| compound | symmetry | theory | result |
|---|---|---|---|
| Rb₃Na₂CuP₂ | No. 194 | r²SCAN+rVV10 | nearest-neighbour bond length d(Cu–P) 2.20 Å; nearest-neighbour bond length d(Rb–Cu) 3.08 Å; nearest-neighbour bond length d(Na–P) 3.10 Å; nearest-neighbour bond length d(Rb–P) 3.47 Å |
| V3O2F6 | P-1 | r²SCAN+U | nearest-neighbour bond length d(V–O) 1.67 Å; nearest-neighbour bond length d(V–F) 1.92 Å |